{"compound": "CsAu3Pb4", "space_group": "Cmcm", "method": "DFT (r2SCAN)", "ρ_calc [g/cm³]": 10.47, "decomposition energy (negative if stable) [meV per atom]": 60, "cohesive energy [eV atom⁻¹]": 2.93, "DOS(E_F) [per eV per atom]": 0.40}
{"compound": "Ba2NiO4", "space_group": "#139", "method": "DFT (r2SCAN)", "compression modulus [GPa]": 97}
{"compound": "Na2TeO3", "space_group": "#14", "system": "temperature: 300, mass of: Na, mass: 87.6", "method": "Boltzmann equation in r2SCAN, with Na's mass set to 87.6", "wave-like tunneling fraction of the lattice thermal conductivity at 300 K from the Boltzmann transport equation in r2SCAN with the mass of one element altered [%]": 19.79, "four-phonon scattering fraction for heat-carrying modes at 300 K from the Boltzmann transport equation with r2SCAN and an altered atomic mass for one element [%]": 18.7, "phonon MFP at 50% κ_L accumulation at 300 K from the r2SCAN BTE with the atomic mass of one element modified [nm]": 17.2, "κ_ph,a (300 K, r2SCAN BTE, modified mass for one atomic species) [W/(m·K)]": 1.36, "κ_l,b (300 K, BTE, r2SCAN, mass substitution on one element) [W/(m·K)]": 1.39, "c-axis lattice thermal conductivity at 300 K from the Boltzmann transport equation in r2SCAN with the atomic mass of one element altered [W/(m·K)]": 1.35}
{"compound": "ordered AlSb0.5As0.5", "space_group": "#122", "method": "r2SCAN+rVV10 with independent particles and HSE06's gap, where absorption reaches 1 per μm", "remark": "0.81 eV above the gap", "threshold energy hν for an absorption coefficient of 1 per micron [eV]": 2.64}